Calculations on a Ga atom (bonded to 5 O; 3.51 Å from the defect) at interstitial H (charge -1; as a hydroxyl; nearest metals Ga at 2.3 Å, Ga at 2.4 Å, Zn at 2.4 Å, In at 2.6 Å and Zn at 2.7 Å) in amorphous InGaZnO4 with r2SCAN (remark: such values missed their lab check; a learned potential made the glass; it may ionize in a larger cell; metals trap two of the electrons, and in HSE06 such forms are almost never as stable as charge +1; includes a lasting rearrangement of the glass) yield a quadrupole coupling C_Q of ⁷¹Ga of 14.9 MHz and a field-gradient asymmetry η of 0.83. Calculations on a Ga atom (bonded to 4 O; 3.85 Å from the defect) at an O vacancy holding two H (charge 0; as two H on metals; the missing O was bonded to 1 Ga and 3 Zn; nearest metals Zn at 1.6 Å, Ga at 1.9 Å, Zn at 1.9 Å, Zn at 3.0 Å and Zn at 3.2 Å) in amorphous Ga-Zn-O with Ga:Zn = 1:2 with HSE06 on r²SCAN geometries (remark: such values missed their lab check; a learned potential made the glass) yield a quadrupole coupling C_Q of ⁷¹Ga of 13.2 MHz. With r2SCAN, we obtain for a Ga atom (bonded to 4 O; 2.79 Å from the defect) at an O vacancy holding two H (charge 0; as two H on metals; the missing O was bonded to 3 Ga; nearest metals Ga at 1.8 Å, Ga at 1.8 Å, Ga at 2.5 Å, Ga at 3.1 Å and Ga at 3.5 Å) in Ga2O3 in the amorphous state (remark: such values missed their lab check; a learned potential made the glass) a quadrupole coupling C_Q of ⁷¹Ga of -19.6 MHz and a field-gradient asymmetry η of 0.25. Calculations on a Ga atom (bonded to 4 O; 2.25 Å from the defect) at interstitial H (charge -1; as H on metal; nearest metals Ga at 1.7 Å, Ga at 1.8 Å, Ga at 2.3 Å, Ga at 2.8 Å and In at 3.3 Å) in amorphous In-Ga-O with In:Ga = 1:5 with r2SCAN (remark: such values missed their lab check; a learned potential made the glass; usually not the lowest form at this charge; the sign means little, as η is near 1) yield a quadrupole coupling C_Q of ⁷¹Ga of 15.7 MHz and a field-gradient asymmetry η of 0.92. Calculations on a Ga atom (bonded to 4 O; to 5 O without the defect; 2.54 Å from the defect) at an O vacancy (charge +2; the missing O was bonded to 3 Ga and 1 Zn; nearest metals Ga at 1.9 Å, Zn at 2.4 Å, Ga at 2.4 Å, Ga at 2.5 Å and Ga at 3.2 Å) in amorphous Ga-Zn-O with Ga:Zn = 5:1 with LAK on r²SCAN geometries (remark: such values missed their lab check; a learned potential made the glass) yield a quadrupole coupling C_Q of ⁷¹Ga of 23.8 MHz. With LAK on r²SCAN geometries, we obtain for a Ga atom (neighbours O at 1.89, 1.89 and 1.90 Å; H at 1.57 Å; nearest metal Zn at 2.97 Å; 1.57 Å from the defect) at an O vacancy holding two H (charge +2; as one H on metal and a hydroxyl; the missing O was bonded to 3 In and 1 Ga; nearest metals Ga at 1.8 Å, In at 2.3 Å, In at 2.5 Å, In at 2.5 Å and Ga at 3.6 Å) in amorphous multicomponent oxide with In, Ga and Zn cations in a mole ratio of 2:1:2 (remark: such values missed their lab check; a learned potential made the glass) a quadrupole coupling C_Q of ⁷¹Ga of -15.8 MHz and a field-gradient asymmetry η of 0.58. Calculations on a Ga atom (bonded to 4 O at 1.81 to 1.88 Å) in amorphous Ga-Zn-O with Ga:Zn = 1:1 (defect-free, quenched sample 2) with r²SCAN with semicore states (remark: such values missed their lab check; a learned potential made the glass) yield a quadrupole coupling C_Q of ⁷¹Ga of 15.4 MHz. Calculations on a Ga atom (bonded to 5 O at 1.85 to 2.04 Å) (the lower in coupling of 2 such) in amorphous In-Ga-Zn oxide (In:Ga:Zn = 2:2:1) (defect-free, quenched sample 6) with HSE06 on r²SCAN geometries (remark: such values missed their lab check; a learned potential made the glass) yield a quadrupole coupling C_Q of ⁷¹Ga of -21.1 MHz.